Calculated properties

crystal & case & method & remark & stable charge across the gap of Si [e] \\
\hline
interstitial O near the interface of nitrided SiO2 on Si(110) & 1.9 Å into the Si from interface 1, bonded to 2 Si at charge 0 & DFT (r2SCAN) & one site in one model; shallow levels aren't counted & 0.00 \\
substitutional P on the Si site with added H near the Si$_4$O$_5$N$_2$/Si(001) interface & at a depth of 1.0 Å in the Si from interface 1 & DFT (r2SCAN) & one site in one model; shallow levels aren't counted & 0.00 \\
interstitial O near the Si(001)/HfSiO$_4$ interface & 0.8 Å into the Si from interface 2, the lower (001) face of Si against HfSiO4, bonded to 2 Si at charge 0, bonded to 1 Hf + 1 Si at charge -2 & HISS & one site in one model; shallow levels aren't counted & 0.00 \\
substitutional C on the Si site with added H near the Si$_3$N$_4$/Si(001) interface & at a depth of 3.8 Å in the Si from interface 1 & hybrid DFT (HSE06) & one site in one model; shallow levels aren't counted & 1 \\
Si on Al's site near the interface of Al2O3 on Si(001) & lower Si(001)/a-Al$_2$O$_3$ interface (interface 2), 2.5 Å into the a-Al$_2$O$_3$, site bonded to 4 O & hybrid DFT (HSE06) & one site in one model; shallow levels aren't counted; includes a wider rearrangement of the stack & 1 \\
near-interface V_O in a Hf$_{0.5}$Zr$_{0.5}$O$_2$/SiO$_2$/Si(001) heterostructure & 1.0 Å inside the a-SiO$_2$ layer, measured from interface 4 at the lower Si (001) face, site with 2 Si neighbours & DFT (r2SCAN) & one site in one model; shallow levels aren't counted & 0.00 \\